Computed values

Q: What does r²SCAN give for ZnSe (F-43m) with Cl on 6.25% of the Se sites (1.4×10²¹ cm⁻³) (periodic array of neutral dopants, at the undoped r2SCAN lattice) (remark: not checked against measurements; rough, as the carriers share unlike valleys)?
A: The average linear lattice strain if the cell were allowed to relax is 0.508 %, the (Δa/a)/N$_{dopant}$ is 3.69 Å³ and the computed change in E$_{g}$ due only to the lattice strain from the dopants is -0.065 eV.

Q: What does ωB97M-V/SMD//B3LYP-D4 give for the wet-etch step in which aqueous NH$_{2}$O⁻ breaks the SiH$_{2}$-Si bond on a Si(100)-like edge of the H-capped Si10 cage (3 added explicit waters, c(etchant) = 1 mol/L, along the associative path) (remark: this method missed its lab check; no saddle was found, so a constrained structure stands in for it)?
A: The TS3 electronic energy referenced to the free reactants (Si-O bond-forming step) is -16.2 kJ/mol.

Task: estimate the r²SCAN result for F at the (21-31) twin boundary in hcp Ru (one solute atom per 0.93 nm²) (remark: not checked against measurements; the host has moments that may be an artifact).
Answer: surface segregation energy from a substitutional site in bulk Ru, solute left at its as-cleaved site (negative if bound) -5.26 eV

Task: estimate the r²SCAN result for an In atom (bonded to 6 O; 2.85 Å from the defect) at interstitial H (charge +1; as a hydroxyl; nearest metals In at 2.5 Å, Ga at 2.6 Å, In at 2.6 Å, Ga at 2.8 Å and In at 2.8 Å) in amorphous In-Ga oxide (In:Ga = 2:1) (remark: such values missed their lab check, which had only other elements; a learned potential made the glass; the sign means little, as η is near 1).
Answer: QCC C_Q for In-115 -230 MHz and η$_{Q}$ 0.99

Q: What does r²SCAN give for layered hexagonal GaN co-doped with 12.5 cat% Be and 12.5 cat% Hf, held flat (zero external stress, random alloy modelled by one Ga$_{36}$Be$_{6}$Hf$_{6}$N$_{48}$ SQS) (remark: not checked against measurements)?
A: The total energy difference with respect to the wurtzite phase is 328.4 meV per formula unit.

Task: estimate the DD-PBE0 on HSE06 geometries result for interstitial Mn in diamond-cubic Ge (Fd-3m) (at the measured lattice, charge +2, spin 5/2, about Td symmetry, nucleus: Ge with 4 Ge at 2.45 to 2.52 Å and 1 Mn at 2.58 Å, 2.58 Å from the atom with the most spin, mean of 4 alike).
Answer: integrated spin magnetization in the atom's Voronoi volume 0.049 electrons

Task: estimate the RPBE//rev-vdW-DF2 result for the reaction Rh(CH2CHCHCH2)(Cp)* → Rh(CH2CHCCH2)(Cp)* + H* on Rh(211) precovered with 7.9 NH per nm² (1.78 nm² surface supercell) (remark: the reactant is unbound in this method, so this means little).
Answer: barrier height from the adsorbed reactant to the transition state 2.39 eV

Q: What does LAK on r2SCAN geometries give for a Zn atom (bonded to 5 O; to 4 O without the defect; 3.97 Å from the defect) at an O vacancy (charge +2; the missing O was bonded to 2 In and 2 Zn; nearest metals Zn at 2.3 Å, Zn at 2.4 Å, In at 2.4 Å, In at 2.7 Å and Zn at 2.9 Å) in amorphous In-Zn oxide (In:Zn = 1:5) (remark: such values missed their lab check; a learned potential made the glass)?
A: The electric quadrupole interaction constant C_Q(⁶⁷Zn) is 31.0 MHz.

Task: estimate the PBEsol on HSE06 geometries result for Al on Si's site next to interstitial Na in α-quartz SiO2 (P3221) (charge -1, spin 1/2, about C1 symmetry, nucleus: Si with 4 O at 1.65 to 1.78 Å, with the most spin) (remark: this charge is never the stable one; the isotropic part lacks core polarization).
Answer: ²⁹Si isotropic hyperfine coupling constant -945 MHz and anisotropic ²⁹Si hyperfine constant b (A∥ = a + 2b) -35.7 MHz

Task: estimate the r2SCAN+rVV10 result for the polar Pca2₁ phase of HfO$_{2}$ with 6.25 cat.% Al and 6.25 cat.% Ta (epitaxially strained to the (001) plane of the polar phase at -2% biaxial strain, in its own lowest-energy orientation, single Hf$_{28}$Al$_{2}$Ta$_{2}$O$_{64}$ SQS).
Answer: volume per cation 32.81 Å³ and σ$_{∥}$ (mean in-plane stress, tensile positive) 0.7 GPa

Q: What does transition-state theory on RPBE with PBEsol's prefactor give for an isolated Ir adatom at the B-type step (triangular microfacet) on Hf(0001) (remark: the same calculation in r2SCAN+rVV10 missed its lab check on barriers; the adatom is metastable, as it's lower once it enters or rearranges the surface)?
A: The adatom jump rate per path on the terrace at 25 °C is 8.9e+06 s⁻¹, the adatom jump rate per path on the terrace at 100 °C is 1.1e+08 s⁻¹, the adatom jump rate per path on the terrace at 250 °C is 2e+09 s⁻¹ and the adatom jump rate per path on the terrace at 400 °C is 9.7e+09 s⁻¹.

Q: What does LAK on r2SCAN geometries give for a Zn atom (bonded to 4 O; 3.40 Å from the defect) at interstitial H (charge -1; as a hydroxyl; nearest metals Ga at 2.5 Å, Zn at 2.6 Å, Zn at 2.6 Å, Zn at 2.9 Å and Ga at 2.9 Å) in a-In–Ga–Zn–O with cation ratio In:Ga:Zn = 1:1:4 (remark: such values missed their lab check; a learned potential made the glass; it may ionize in a larger cell; metals trap two of the electrons, and in HSE06 such forms are almost never as stable as charge +1)?
A: The electric quadrupole interaction constant C_Q(⁶⁷Zn) is -13.7 MHz.

Task: estimate the TASK result for an Al vacancy near the interface of pseudomorphic Al0.25Ga0.75N on GaN(0001) (4.2 Å into the Al0.25Ga0.75N from interface 1, the Ga face, (0001), of GaN against Al0.25Ga0.75N, at a site bonded to 4 N) (remark: one site in one model; the defect moves or rebonds away from this site; the same calculation in HSE06 missed its lab check).
Answer: disproportionation energy U_eff for 2 D^q → D^(q+1) + D^(q−1), q = +3 1.09 eV

Q: What does DD-RSH-CAM give for interstitial H in HfZrO$_{4}$ (Cmmm, no. 65) (remark: this charge state isn't settled)?
A: The d$_{min}$(H–Hf), q = -4 is 2.05 Å and the d$_{min}$(H–Hf), q = -5 is 2.12 Å.

Q: What does r2SCAN on HSE06 geometries give for B on Si's site next to Ge on Si's site in β-Si3N4 (P63/m) (charge 0, spin 1/2, about Cs symmetry, nucleus: N with 1 B at 1.58 Å and 2 Si at 1.73 Å, 2.59 Å from the atom with the most spin, mean of 2 alike) (remark: in a test radical the isotropic part was over 25% off the all-electron value)?
A: The isotropic hyperfine parameter A$_{iso}$ of ¹⁴N is 3.51 MHz and the dipolar hyperfine coupling T of ¹⁴N (A∥ = A$_{iso}$ + 2T) is 1.98 MHz.

Task: estimate the LAK on r2SCAN geometries result for Si3Ge (P-4m2) with Ga on 0.521% of the Si sites (1.9×10²⁰ cm⁻³) (ordered alloy, periodic array of neutral dopants, site beside 2 Si and 2 Ge, at the undoped r2SCAN lattice, site symmetry mm2, no spin-orbit coupling) (remark: the same calculation in HSE06 missed its lab check; another form is close in energy, and other methods may prefer it).
Answer: computed bandgap shift of the undoped host with the same number of holes and a uniform compensating background 0.004 eV, optical effective mass for the same hole doping modelled by a uniform neutralising background instead of dopants 0.329 m_e and unscreened plasma frequency ħω_p (undoped host, same hole density, compensating jellium) 0.889 eV